crystal  symmetry  system  theory  remark  result  experiment
fcc Sr  -  -  r²SCAN  -  computed VBM–CBM gap 0.00 eV  band gap 0 eV (fcc, a metal, no gap)
Mg2Zn3Se5  No. 5  -  HSE06  -  mean atomic volume 24.4 Å^3/atom  -
Fe3GaN  No. 166  -  r²SCAN  -  highest magnetic moment on any atom 2.22 μB; spontaneous magnetization 0.00 T; abs((N_↑ − N_↓)/(N_↑ + N_↓)) at E_F 0.00 %; E(lowest non-FM order) − E(FM) -14 meV per magnetic atom  -
CaO3  No. 41  -  r²SCAN with independent particles and HSE06's gap, at 589 nm  -  double refraction at 589 nm (if that is longer than the direct-gap wavelength) 0.061; refractive index at 589 nm (for photon energies below the direct gap) 1.71  -
Ga8O5(BO4)(BO3)3  Cm  -  r²SCANh  -  mean atomic volume 11.2 Å^3/atom  -
TiSn2O6  No. 136  -  Slack's formula on r²SCAN's elastic constants  -  Slack-model lattice thermal conductivity κ_L at 300 K 10.2 W m-1 K-1  -
KZn4P3  No. 166  -  r²SCAN  -  net magnetic moment μ 0.00 μB/atom  -
Tl3TaO4  No. 173  -  r²SCANh  -  net magnetic moment μ 0.00 μB/atom  -
crednerite CuMnO2  -  -  Boltzmann equation in r²SCAN  without scattering by spins  ratio of the largest to the smallest principal lattice thermal conductivity at 300 K calculated with r2SCAN 3.23; lattice thermal conductivity along the least conductive direction at 300 K (r2SCAN) 9.50 W m-1 K-1; average lattice thermal conductivity at 300 K from the Boltzmann transport equation with r2SCAN 22.19 W m-1 K-1  -
Ti3Sn2O10  No. 1  -  r²SCAN  -  ρ_calc 5.39 g cm⁻³; energy above the convex hull of competing phases 35 meV atom⁻¹; atomization energy per atom 5.95 eV/atom  -
Er6Ga2Al  Pnma  wavelength: 633, thickness: 10  r²SCAN+rVV10, from the optical spectrum  -  plasma frequency ω_p of the free electrons 2.33 eV  -
NbRuB  No. 51  -  r²SCAN  -  E_form -0.63 eV/atom  -